## m-HfO2, pair made of Cu at an interstitial site and a C-for-O substitution (Cu_i–C_O)
r2SCAN results
remark: the host may rearrange around C_O–Cu_i(+4); a level of C_O–Cu_i may be missing
binding energy of the complex (isolated defects minus complex) for C_O^{+3} + Cu_i^{+1} → (C_O-Cu_i)^{+4}: 0.11 eV